[GFN1-xTB (tight binding)] Pb₂SeTe [Fd3̄m, #227]: energy per atom referenced to the Imma atomic arrangement = -28.08 meV per atom
[HSE06 hybrid DFT] Cs2Rb2TeSe [C2/c], Imm2 order (remark: doubtful: it includes the strain energy of another functional's geometry): energy per atom referenced to the Imma atomic arrangement = -0.004 meV per atom
[LAK] PtSnS₄ [P2/c, #13] (remark: doubtful: it includes the strain energy of another functional's geometry): energy per atom referenced to the Imma atomic arrangement = -10.21 meV per atom